Simulation summary

Crystal & Space group & Method & Remark & Result \\
\hline
GaAlPSb & R3m & PET-MAD-S 1.6 (machine-learned potential) & - & Voigt–Reuss–Hill shear modulus 35.74 GPa; Hill Young's modulus E$_H$ 90.32 GPa; c$_{11}$ 115.0 GPa; c$_{12}$ 39.10 GPa; c$_{13}$ 32.69 GPa; c$_{33}$ 134.5 GPa \\
silver yttrium gallium selenide (Ag$_2$YGaSe$_4$) & I$\bar{4}$, no. 82 & PET-MAD-S 1.6 (machine-learned potential) & - & Voigt–Reuss–Hill shear modulus 8.80 GPa; Hill Young's modulus E$_H$ 24.93 GPa; c$_{11}$ 55.83 GPa; c$_{12}$ 45.23 GPa; c$_{13}$ 46.89 GPa; c$_{33}$ 61.77 GPa \\
Rb$_6$Cl$_2$I$_3$Br & C2, no. 5 & MACE-MPA-0 (machine-learned potential) & - & Voigt–Reuss–Hill shear modulus 5.93 GPa; Hill Young's modulus E$_H$ 15.24 GPa; highest Γ-point phonon frequency of the simulation cell 108.2 cm^-1; excess enthalpy over a mechanical mixture of Immm Rb$_3$ClBr$_2$ and Immm Rb$_3$ClI$_2$ 2.241 meV per atom; polycrystalline Poisson's ratio ν (Hill average) 0.284; longitudinal wave velocity of the polycrystalline aggregate 2.474 km/s \\
intermetallic NbPd$_4$ & I4/m, no. 87 & PET-OMat-S (machine-learned potential) & - & Voigt–Reuss–Hill shear modulus 63.70 GPa; Hill Young's modulus E$_H$ 171.5 GPa; c$_{11}$ 252.6 GPa; c$_{12}$ 132.8 GPa; c$_{13}$ 166.2 GPa; c$_{33}$ 236.6 GPa \\
intermetallic MnCu$_8$ & I4/mmm, no. 139 & MACE-MPA-0 (machine-learned potential) & not the ground state & Voigt–Reuss–Hill shear modulus 47.30 GPa; Hill Young's modulus E$_H$ 126.4 GPa; c$_{11}$ 213.8 GPa; c$_{12}$ 60.73 GPa; c$_{13}$ 114.8 GPa; c$_{33}$ 149.5 GPa \\
HfZr$_2$GeO$_8$ & C2/m, no. 12 & PET-OMAD-S (machine-learned potential) & - & Voigt–Reuss–Hill shear modulus 100.9 GPa; Hill Young's modulus E$_H$ 260.2 GPa; polycrystalline Poisson's ratio ν (Hill average) 0.290; longitudinal wave velocity of the polycrystalline aggregate 7.187 km/s; aggregate shear-wave velocity V$_S$ 3.909 km/s; θ$_D$ from elastic constants 570.7 K \\
PbTaNbO6 & Cm & SevenNet-l3i5 (machine-learned potential) & - & Voigt–Reuss–Hill shear modulus 40.67 GPa; Hill Young's modulus E$_H$ 105.5 GPa; highest Γ-point phonon frequency of the simulation cell 814.8 cm^-1; excess enthalpy over a mechanical mixture of C2/m PbNb$_2$O$_6$ and C2/m PbTa$_2$O$_6$ -1.056 meV per atom; polycrystalline Poisson's ratio ν (Hill average) 0.297; longitudinal wave velocity of the polycrystalline aggregate 4.516 km/s \\
intermetallic MoNbCu$_3$Al$_3$ & P4mm, no. 99 & PET-OMAD-S (machine-learned potential) & - & Voigt–Reuss–Hill shear modulus 67.99 GPa; Hill Young's modulus E$_H$ 176.2 GPa; c$_{11}$ 206.2 GPa; c$_{12}$ 129.4 GPa; c$_{13}$ 103.2 GPa; c$_{33}$ 211.3 GPa \\
Ta$_5$TiCN$_5$ & P3m1, no. 156 & SevenNet-0 (machine-learned potential) & - & Voigt–Reuss–Hill shear modulus 133.1 GPa; Hill Young's modulus E$_H$ 348.4 GPa; c$_{11}$ 469.8 GPa; c$_{12}$ 200.5 GPa; c$_{13}$ 186.6 GPa; c$_{33}$ 686.7 GPa \\
Re2MoS5Se & Cm & rVV10 & - & Voigt–Reuss–Hill shear modulus 30.18 GPa; Hill Young's modulus E$_H$ 76.26 GPa; polycrystalline Poisson's ratio ν (Hill average) 0.263 \\
In$_2$Ga$_3$NAs$_4$ & R3m, no. 160 & PBEsol & - & Voigt–Reuss–Hill shear modulus 35.58 GPa; Hill Young's modulus E$_H$ 91.52 GPa; c$_{11}$ 122.7 GPa; c$_{12}$ 46.48 GPa; c$_{13}$ 39.80 GPa; c$_{33}$ 144.9 GPa \\
Cu$_2$CdGeS$_2$Se$_2$ & Fmm2, no. 42 & PBEsol & - & Voigt–Reuss–Hill shear modulus 26.49 GPa; Hill Young's modulus E$_H$ 70.85 GPa; polycrystalline Poisson's ratio ν (Hill average) 0.337; longitudinal wave velocity of the polycrystalline aggregate 4.512 km/s; aggregate shear-wave velocity V$_S$ 2.235 km/s \\
intermetallic Zn$_2$ScPd$_2$ & C2/m, no. 12 & MACE-MPA-0 (machine-learned potential) & - & Voigt–Reuss–Hill shear modulus 21.60 GPa; Hill Young's modulus E$_H$ 59.79 GPa; polycrystalline Poisson's ratio ν (Hill average) 0.384; longitudinal wave velocity of the polycrystalline aggregate 3.809 km/s; aggregate shear-wave velocity V$_S$ 1.655 km/s; θ$_D$ from elastic constants 219.2 K \\
KNa$_2$SbO$_4$ & I$\bar{4}$2m, no. 121 & PET-OMAD-S (machine-learned potential) & - & Voigt–Reuss–Hill shear modulus 14.91 GPa; Hill Young's modulus E$_H$ 39.31 GPa; c$_{11}$ 88.88 GPa; c$_{12}$ 22.55 GPa; c$_{13}$ 28.96 GPa; c$_{33}$ 31.12 GPa \\
intermetallic SrYAu$_2$Zn$_2$ & P$\bar{3}$m1, no. 164 & PET-OMat-S (machine-learned potential) & - & Voigt–Reuss–Hill shear modulus 17.29 GPa; Hill Young's modulus E$_H$ 47.11 GPa; c$_{11}$ 98.48 GPa; c$_{12}$ 64.51 GPa; c$_{13}$ 40.36 GPa; c$_{33}$ 59.07 GPa \\
Ca$_2$Cu$_2$SbAs & P$\bar{6}$m2, no. 187 & PET-OMAD-S (machine-learned potential) & - & Voigt–Reuss–Hill shear modulus 38.95 GPa; Hill Young's modulus E$_H$ 96.06 GPa; c$_{11}$ 152.5 GPa; c$_{12}$ 47.91 GPa; c$_{13}$ 31.34 GPa; c$_{33}$ 65.48 GPa \\
lanthanum cobalt iridium germanide (LaCoIrGe$_2$) & I$\bar{4}$m2, no. 119 & SevenNet-0 (machine-learned potential) & - & Voigt–Reuss–Hill shear modulus 29.09 GPa; Hill Young's modulus E$_H$ 80.27 GPa; c$_{11}$ 158.5 GPa; c$_{12}$ 85.51 GPa; c$_{13}$ 93.71 GPa; c$_{33}$ 137.6 GPa \\
Ag$_2$GeS$_2$Se & Cmc2$_1$, no. 36 & PET-OMat-S (machine-learned potential) & - & Voigt–Reuss–Hill shear modulus 15.02 GPa; Hill Young's modulus E$_H$ 40.86 GPa; polycrystalline Poisson's ratio ν (Hill average) 0.360; longitudinal wave velocity of the polycrystalline aggregate 3.732 km/s; aggregate shear-wave velocity V$_S$ 1.743 km/s; θ$_D$ from elastic constants 202.1 K \\
SrCd$_2$PbTeSe$_3$ & Pm, no. 6 & PBEsol & - & Voigt–Reuss–Hill shear modulus 13.45 GPa; Hill Young's modulus E$_H$ 36.33 GPa; polycrystalline Poisson's ratio ν (Hill average) 0.350; longitudinal wave velocity of the polycrystalline aggregate 3.132 km/s; aggregate shear-wave velocity V$_S$ 1.504 km/s \\
intermetallic Ta$_3$VPt$_4$Al$_4$ & P$\bar{4}$3m, no. 215 & BEEF-vdW & - & Voigt–Reuss–Hill shear modulus 70.73 GPa; Hill Young's modulus E$_H$ 185.5 GPa; highest Γ-point phonon frequency of the simulation cell 316.0 cm^-1; excess enthalpy over a mechanical mixture of F$\bar{4}$3m TaPtAl and F$\bar{4}$3m VPtAl 9.669 meV per atom; polycrystalline Poisson's ratio ν (Hill average) 0.311; longitudinal wave velocity of the polycrystalline aggregate 4.806 km/s \\
intermetallic TiV$_4$W & F$\bar{4}$3m, no. 216 & SevenNet-l3i5 (machine-learned potential) & - & Voigt–Reuss–Hill shear modulus 44.94 GPa; Hill Young's modulus E$_H$ 124.7 GPa; c$_{11}$ 244.7 GPa; c$_{12}$ 153.4 GPa; c$_{44}$ 44.47 GPa; polycrystalline Poisson's ratio ν (Hill average) 0.387 \\
Hf$_3$TiCN$_3$ & Amm2, no. 38 & MACE-MPA-0 (machine-learned potential) & - & Voigt–Reuss–Hill shear modulus 164.6 GPa; Hill Young's modulus E$_H$ 410.1 GPa; polycrystalline Poisson's ratio ν (Hill average) 0.246; longitudinal wave velocity of the polycrystalline aggregate 6.470 km/s; aggregate shear-wave velocity V$_S$ 3.756 km/s; θ$_D$ from elastic constants 552.4 K \\
Al$_6$N$_2$P$_2$SbAs & P1, no. 1 & MACE-MPA-0 (machine-learned potential) & - & Voigt–Reuss–Hill shear modulus 38.02 GPa; Hill Young's modulus E$_H$ 99.91 GPa; polycrystalline Poisson's ratio ν (Hill average) 0.314; longitudinal wave velocity of the polycrystalline aggregate 6.391 km/s; aggregate shear-wave velocity V$_S$ 3.328 km/s; θ$_D$ from elastic constants 422.4 K \\
intermetallic Ta$_2$W$_2$Ti & I4mm, no. 107 & MACE-MPA-0 (machine-learned potential) & - & Voigt–Reuss–Hill shear modulus 63.13 GPa; Hill Young's modulus E$_H$ 171.0 GPa; c$_{11}$ 328.6 GPa; c$_{12}$ 136.4 GPa; c$_{13}$ 138.5 GPa; c$_{33}$ 281.9 GPa \\